Calculated properties

Pd4InGaAl4 in C2/m was studied in r2SCAN+SOC, where its density of states within about 0.2 eV of the Fermi energy equals 0.239 states/eV per atom.
NaBeAs in P-6m2 was studied in SCAN, where its formation enthalpy equals -0.50 eV atom⁻¹.
SrAg2Sn2 in I4/mmm was studied in HSE06 (remark: doubtful: it includes the strain energy of another functional's geometry), where its formation enthalpy equals -0.37 eV atom⁻¹.
Within GGA-PBEsol, RbLiZnF6 in P312 is found to have a shear modulus (VRH average) of 8.91 GPa, a modulus of elasticity (Hill average) of 24.08 GPa, a second-order elastic constant C11 of 39.50 GPa, a second-order elastic constant C12 of 25.09 GPa, a second-order elastic constant C13 of 18.83 GPa and a second-order elastic constant C33 of 38.41 GPa.
HfRh4Zn2Ga in P4/mmm was studied in PET-MAD-S 1.6 (machine-learned potential), where its second-order elastic constant C44 equals 95.15 GPa, its ν_VRH equals 0.305, its v_L (polycrystal) equals 4.992 km/s, its v_t (polycrystal) equals 2.644 km/s and its Debye temperature (elastic) equals 362.4 K.
Within GGA-PBEsol, V3ZnC2 in P6_3/mmc (remark: without LO-TO splitting) is found to have a highest-frequency Γ mode without LO–TO splitting of 710 1/cm.
Ti4Bi2Sb5As in Amm2 was studied in PET-OMat-S (machine-learned potential) (remark: without LO-TO splitting), where its highest-frequency Γ mode without LO–TO splitting equals 258 1/cm.
Within HSE06, MnZn2CoSe4 in P-42m (remark: without LO-TO splitting) is found to have a highest-frequency Γ mode without LO–TO splitting of 260 1/cm.
Within LDA, CdBiS2I in C2/m is found to have a hole effective mass (harmonic mean over directions) of 0.841 m_e.
Within GGA-PBEsol, Sn4Ge7Si in P3m1 is found to have a formation enthalpy of 0.10 eV atom⁻¹.
Within GGA-PBEsol, Fr2Tl3InCl6 in Amm2 is found to have a hole effective mass (harmonic mean over directions) of 0.618 m_e.
Within GGA-PBEsol, K2CaI4 in C2/m is found to have a v_t (polycrystal) of 1.375 km/s and a Debye temperature (elastic) of 132.3 K.